Simulation summary

Within transition-state theory on optB88-vdW//r2SCAN+rVV10, the reaction O-[C3H9Si]* + Ta(NtBu)(NMe2)3 → O-Ta(NtBu)(NMe2)2* + [C3H9Si]NMe2 (Ta(NtBu)(NMe2)3 = (tert-butylimido)tris(dimethylamido)tantalum) at a full inhibitor layer of (dimethylamino)trimethylsilane (bound by SiMe3(NMe2) + H* → SiC3H9* + C2H7N; 2.8 per nm²), less one molecule per cell, on a-SiO2 with a surface OH coverage of 4.1 per nm² (supercell area 1.45 nm², p_gas = 10 Pa) (remark: not checked against measurements; from a constrained structure, not a true saddle; one patch of a glass that a learned potential made; the slab has a lower form; the true top may be higher; with estimated vibrations) is found to have a log10 of the net rate per site in s⁻¹ at 150 °C, ignoring competing reactions of -14.0, a log10 of the net rate per site in s⁻¹ at 250 °C, ignoring competing reactions of -12.1 and a log10 of the net rate per site in s⁻¹ at 350 °C, ignoring competing reactions of -10.7.
The reaction Hf(MeCp)2Me2 → Hf(MeCp)2Me* + Me* (Hf(MeCp)2Me2 = dimethylbis(methylcyclopentadienyl)hafnium) on clean Cu(111) (supercell area 1.48 nm², p_gas = 10 Pa) was studied in transition-state theory on optB88-vdW//r2SCAN+rVV10 (remark: r2SCAN+rVV10 missed its lab check on sticking probabilities), where its log10 of the forward rate constant from the adsorbed state (s⁻¹) at 250 °C equals 1.9.
Within transition-state theory on optB88-vdW//r2SCAN+rVV10, tetrakis(dimethylamido)hafnium adsorbed on a full inhibitor layer of butanoic acid (bound by nPrCOOH + OH* → C4H7O2* + H2O; 5.0 per nm²), less one molecule per cell, on amorphous HfO2 with 6.7 OH per nm² (1.19 nm² cell, gas at 10 Pa) (remark: not checked against measurements; one patch of a glass that a learned potential made; with estimated vibrations) is found to have a log10(θ) at adsorption-desorption equilibrium for the intact molecule, 250 °C, reactions ignored of -5.1.
Bis(ethylcyclopentadienyl)ruthenium adsorbed on a full inhibitor layer of butanethiol (bound by BuSH → C4H9S* + ½ H2; 5.7 per nm²) on Ru(0001)-(2×2)-O (0.25 ML, hcp sites) (1.76 nm² supercell) was studied in rev-vdW-DF2//r2SCAN+rVV10 (remark: not checked against measurements), where its molecular adsorption energy, E(surface + molecule) − E(surface) − E(molecule) equals -0.45 eV.
Within transition-state theory on rev-vdW-DF2//r2SCAN+rVV10, tricarbonyl(trimethylenemethane)ruthenium adsorbed on a full inhibitor layer of benzoic acid (bound by PhCOOH → C7H5O2* + ½ H2; 5.6 per nm²), less one molecule per cell, on clean TiN (100) facet (supercell area 1.78 nm², p_gas = 10 Pa) (remark: not checked against measurements; with estimated vibrations) is found to have a log10(θ) at adsorption-desorption equilibrium for the intact molecule, 250 °C, reactions ignored of -11.3.
Within transition-state theory on r2SCAN+rVV10, the reaction Mo(CO)6 → Mo(CO)5* + CO* at a full inhibitor layer of 1-octanethiol (bound by OctSH → C8H17S* + ½ H2; 6.1 per nm²) on clean W(110) (supercell area 1.48 nm², p_gas = 10 Pa) (remark: not checked against measurements; from a constrained structure, not a true saddle; the final products' energy is unknown; the inhibitors move aside, over an unknown barrier; the top may be a constrained point on the way into the layer; with estimated vibrations) is found to have a log10 of the net rate per site in s⁻¹ at 150 °C, ignoring competing reactions of -56.3, a log10 of the net rate per site in s⁻¹ at 250 °C, ignoring competing reactions of -46.1 and a log10 of the net rate per site in s⁻¹ at 350 °C, ignoring competing reactions of -39.0.